Computed values

crystal & space group & case & method & remark & result \\
\hline
gaseous TeCl(OSiMe3) & - & name: chloro(trimethylsiloxo)tellurium & CCSD(T)//ωB97X-D3(BJ) & not checked against measurements & vertical ionization energy 8.27 eV; IP_ad 7.98 eV; EA (vertical) 0.42 eV; adiabatic electron affinity EA_ad 2.13 eV; anion vertical detachment energy 3.48 eV \\
bond-breaking step CH$_{3}$CH$_{2}$OH* → CH$_{2}$CH$_{2}$OH* + hydrogen adatom on rhodium (111) with a preadsorbed CH$_{2}$CHCH$_{2}$ density of 3.0 nm⁻² & - & A = 1.01 nm² & harmonic transition-state theory on RPBE//rev-vdW-DF2 & the reactant is unbound in this method, so this means little & decadic logarithm of the forward rate coefficient in s⁻¹ at 200 °C -2.8; decadic logarithm of the forward rate coefficient in s⁻¹ at 300 °C -0.3; decadic logarithm of the forward rate coefficient in s⁻¹ at 400 °C 1.4 \\
gas-phase protolysis RuCp2 + CH3SH → Ru(CH3S)Cp + CpH & - & - & PBE0-D3(BJ)//ωB97X-D3(BJ) & the same calculation in ωB97M-V missed its lab check on activation energies; the saddle lies below the separated products; part of the path wasn't followed, so the barrier may be higher & activation enthalpy at 298 K relative to the separated reactants on the singlet surface 145.8 kJ/mol \\
reaction Hf(cyclo[CCHCHCHCH])(Cp)* → Hf(Cp)* + cyclo[CCHCHCHCH]* on Hf/N-terminated HfN(100) & - & - & rev-vdW-DF2 & this method missed its lab check; DFT didn't follow the whole path & energy barrier for the surface reaction from the adsorbed initial state 1.67 eV \\
hexagonal tungsten carbide (WC) & P$\bar{6}$m2, No. 187 & structure type WC, equal biaxial tensile strain parallel to (0001), stress-free along the normal & r2SCAN & - & lowest vibrational frequency of a small supercell biaxially strained by 10% (rigid translations removed, imaginary shown as negative) 2.62 THz; lowest vibrational frequency of a small supercell biaxially strained by 14% (rigid translations removed, imaginary shown as negative) 0.96 THz \\
cubic platinum (Pt) & Fm$\bar{3}$m, No. 225 & N interstitial at the 60° 1/2⟨110⟩ dislocation, Burgers vector b = 1/2⟨110⟩, ξ = ⟨110⟩, glide on (111), linear defect density of 1 per 8.3 Å & PBEsol & - & d$_{NN}$(N) at the dislocation core 1.94 Å; Löwdin atomic charge of N at the dislocation core -0.60 e; core-centre distance of the minimum-energy site 3.5 Å; Voronoi excess volume of its most favourable core site before segregation 4.6 % \\
Nb-for-Rh substitution at the Σ5 (310)[001] symmetric tilt grain boundary in RhAl of CsCl type & - & area per solute atom of 0.84 nm² & r2SCAN & not checked against measurements & Rice-Wang change in work of separation per solute atom, solute left in its as-cleaved position (negative if embrittling) 1.04 eV; change in work of separation per area, solute retained at the site exposed by cleavage 0.20 J m⁻²; E$_{seg}$^FS (substitutional in bulk RhAl → as-cleaved surface site, negative = bound) -0.75 eV \\
hexagonal niobium nitride (NbN) & P$\bar{6}$m2, No. 187 & fluorine trapped by the niobium vacancy, F coordination: 2 Nb + 4 N, incl. E$_{f}$(V_Nb) vs. elemental Nb, F source: HF, H$_{2}$ released & RPBE on rescaled r2SCAN geometries & not checked against measurements & solution energy E$_{sol}$ excluding zero-point energy 4.13 eV; impurity solution energy after r2SCAN zero-point correction 4.11 eV \\
Ag diffusion along the coincidence interface of Ir(111) with Ti-terminated TiN(111) & - & matched at 16:13 surface cells, rotated by 13.9°, TiN strained by 0.8% and 0.8% & RPBE & the same calculation in r2SCAN missed its lab check; an idealized interface; metastable, as the host can rebuild around the defect & activation energy Q for diffusion parallel to [$\bar{1}$01], incl. any defect formation 3.42 eV; activation energy Q for diffusion parallel to [1$\bar{2}$1], incl. any defect formation 3.42 eV; change in diffusion activation energy from bulk to boundary (direction of lowest activation energy) -0.36 eV; ΔQ + E$_{seg}$ for the direction of lowest activation energy, with ΔQ = Q$_{gb}$ − Q$_{bulk}$ -0.74 eV \\
W(CO)$_{6}$ on GaN(0001), top Ga atoms three-quarters OH-terminated and one-quarter H$_{2}$O-terminated & - & undissociated, 0.95 molecules/nm² & r2SCAN+rVV10 & the slab has an unscreened polarization field; the surface is metastable, as it has a lower form & Bader charge on the adsorbate (net, positive for electron loss) -0.01 e; change in vacuum level on adsorption -0.06 eV \\
two-step thermal ALD cycle (NiCp(NO) / SiH$_{3}$CH$_{3}$) depositing NiSi$_{2}$ on Si-terminated NiSi$_{2}$(111) & - & doses: 10 Pa for 2 s then 100 Pa for 10 s, with 5 s purges & a mean-field microkinetic model on r2SCAN+rVV10//rev-vdW-DF2 (worse than guessing on published processes) & this model missed its lab check; growth from the precursor alone may be false; the model has no sink for the precursor's carbon, so any that stays limits growth; saturation is unsure, as dense layers rebuild the surface; no growth of NiSi2, with solid SiO2 favoured; that may be false, as this functional puts deposition too far uphill; a gap in growth may be false, as a full layer can jam in the model & net Ni atom uptake per ALD cycle at 400 °C 0.0055 atoms/nm²; net Si atom uptake per ALD cycle at 400 °C 0.011 atoms/nm² \\
aqueous SiF3-OAl(OH)3⁻ & - & initial state, bond at the dash not yet attacked & ωB97M-V/SMD//B3LYP-D4 & continuum solvation is poor at so high a charge & Si(central)–O(leaving) Wiberg index 0.91; IAO charge on the central Si atom 2.12 e; IAO charge on the leaving O -1.07 e; highest occupied molecular orbital (HOMO) energy -10.439 eV; lowest virtual orbital energy ε$_{L}$ (possibly a diffuse state) 0.563 eV \\